With DFT (r2SCAN), we obtain for Ti2IrPt in Cmmm a Fermi-level density of states g(EF) in the presence of SOC of 0.73 per eV per atom and an E_coh with spin-orbit coupling of 6.14 eV per atom.
Calculations on Ag2Au4Zn9 in P-3m1, No. 164 with DFT (r2SCAN) yield a Fermi-level density of states g(EF) in the presence of SOC of 0.18 per eV per atom.
With DFT (r2SCAN), we obtain for Ge5Ir3Y2 in Ibam, No. 72 a Fermi-level density of states g(EF) in the presence of SOC of 0.33 per eV per atom.
With DFT (r2SCAN), we obtain for Au6InMg5 in Immm, No. 71 a Fermi-level density of states g(EF) in the presence of SOC of 0.25 per eV per atom.